r²SCAN+SOC run on tetragonal CeSi2 (I41/amd), (110) surface, 8.6 Å thick layer finished: work function = 3.66 eV
r²SCAN+rVV10 run on perovskite CaCrO3, (001) surface, 10.5 Å thick layer (remark: not the ground state) finished: work function = 5.16 eV